GeTaSi2C3Sn (Cm); hybrid DFT (HSE06); E_form 0.40 eV/atom
Ti2ZrScP2 (I4mm, #107); DFT (PBEsol); bulk modulus B0 143 GPa
Cu4RhSc (F-43m, #216); SCAN; density of states within about 0.2 eV of the Fermi energy 0.639 states/eV per atom
CdPbSrO2Br2 (Cm, #8), on the lattice of BaPbCdO2Br2; DFT (r2SCAN); lowest Γ-point phonon frequency excluding acoustic modes (imaginary reported as negative) 46.27 1/cm
GaCu2Mn (P4/mmm, #123); r2SCAN+rVV10 (remark: not the ground state); density of states within about 0.2 eV of the Fermi energy 0.518 states/eV per atom; mean Fermi velocity ⟨vF⟩ 5.893 10⁵ m/s; DOS spin polarization near EF -35.62 %; maximum site-projected spin moment 3.789 μB
CuCrTe4 (P2/m, #10), -3% biaxial strain in the (100) plane; hybrid DFT (HSE06); average volume per atom 25.8 Å³/atom
InCuBe2Te4 (I-42m, #121); DFT (r2SCAN) (remark: without LO-TO splitting); ω_max(Γ) 449 1/cm
PdTl2ClBr3 (Amm2, #38); rev-vdW-DF2; computed energy band gap 0.57 eV
Ge6SiO8 (F-43m, #216), on the lattice of Sn6SiO8; sX-LDA; computed energy band gap 3.40 eV
SnTiLi4N4 (C2/m, #12); DFT (r2SCAN); avg. distance from Ti to its 6 NNs 2.151 Å; avg. distance from Sn to its 6 NNs 2.212 Å
InScNa2Cl6 (R3, #146); DFT (r2SCAN); reciprocal of the direction-averaged inverse hole effective mass 2.946 m0
InNi2La (R-3m, #166); HSE12s+SOC; computed energy band gap 0.00 eV
Ga2Fe2S5 (P-3m1, #164), +1.2% uniaxial strain along [11-20]; r2SCAN+rVV10 (remark: not the ground state); lattice parameter a 3.622 Å; length of lattice vector c 15.01 Å; crystal density 3.974 g cm⁻³; average nearest-neighbour interatomic distance 2.320 Å; minimum distance from Ga to its nearest neighbors 2.200 Å; largest Ga–ligand distance in the first coordination shell 2.336 Å
Al2Ag2S3Se (C2, #5); MACE-MPA-0+D3(BJ) (machine-learned potential); lowest Γ-point phonon frequency excluding acoustic modes (imaginary reported as negative) 22.98 1/cm
α-divanadium pentoxide, +1% biaxial strain in the (001) plane; DFT (PBEsol); energy difference ΔE with respect to the unstrained lattice 1.935 meV atom⁻¹; average in-plane stress (tensile positive) 2.505 GPa
Fe5SiAs (P4/mmm, #123), -2% biaxial strain in the (001) plane; DFT (LDA); density of states within about 0.2 eV of the Fermi energy 1.333 states/eV per atom; DOS spin polarization near EF -51.36 %; maximum site-projected spin moment 1.991 μB